Computed values

Q: What does DFT-LDA give for Sn at the Ga position (Sn$_\text{Ga}$) (site 3 of 7) in monoclinic Ga$_{7}$P$_{5}$Sb$_{2}$ in Cm (1 of 21 replaced) (remark: doubtful: it includes the strain energy of another functional's geometry)?
A: The substitution energy is 1.3 eV.

Q: What does GGA-PBEsol give for Fe at the Ir position (Fe$_\text{Ir}$) in cubic MnIrCoGe in F$\bar{4}$3m (1 of 8 replaced)?
A: The substitution energy is -0.1 eV.

Task: estimate the r2SCAN+D3(BJ) result for Na at the W position (Na$_\text{W}$) in MoPt2-type WPt$_{2}$ (1 of 9 replaced).
Answer: substitution energy 1.3 eV

Task: estimate the HSE06+D3(BJ) result for Co at the Ni position (Co$_\text{Ni}$) in CdI2-type NiO$_{2}$ (1 of 9 replaced) (remark: doubtful: it includes the strain energy of another functional's geometry).
Answer: substitution energy -0.7 eV

Q: What does PET-OMAD-S (machine-learned potential) give for Br substituting for S in AgSO4 in P-1 (1 in 6)?
A: The substitution energy is 7.7 eV.

Task: estimate the r2SCAN+rVV10 result for Ni substituting for Cu in Hf4CuGaC2 in P-6m2 (1 in 4).
Answer: substitution energy -0.4 eV

Q: What does HSE give for Sn at the Al position (Sn$_\text{Al}$) (site 2 of 4) in monoclinic ordered Ba$_{0.25}$Ca$_{0.75}$Al$_{2}$ in Cm (1 of 24 replaced)?
A: The substitution energy is -0.2 eV.

Q: What does HSE give for Mo substituting for Nb in InNbO4 in P2/c (1 in 4) (remark: doubtful: it includes the strain energy of another functional's geometry)?
A: The substitution energy is 3.5 eV.

Task: estimate the mBEEF result for Br at the Se position (Br$_\text{Se}$) (site 7 of 7) in trigonal Pt$_{3}$ZrTeSe$_{7}$ in P3m1 (1 of 21 replaced) (remark: doubtful: it includes the strain energy of another functional's geometry).
Answer: substitution energy 0.7 eV

Q: What does GGA-PBEsol give for Hf substituting for Sc (14-fold site) in Sc3GeN in Cmcm (1 in 18)?
A: The substitution energy is 0.0 eV.

Q: What does GGA-PBEsol give for Ta at the Y position (Ta$_\text{Y}$) in hexagonal CaYPd$_{4}$Al$_{2}$ in P$\bar{6}$m2 (1 of 4 replaced)?
A: The substitution energy is 2.3 eV.

Q: What does DFT-LDA give for Cd substituting for Au (next to 5 Au and 6 Cu) in Au6Cu5 in Immm (1 in 18) (remark: doubtful: it includes the strain energy of another functional's geometry)?
A: The substitution energy is -0.2 eV.